Calculated properties

cubic Ba2CaWO6, -0.8% biaxial strain parallel to (001) by DFT (PBEsol) → strain-induced change in total energy 1.870 meV/atom, average in-plane stress (tensile positive) -2.327 GPa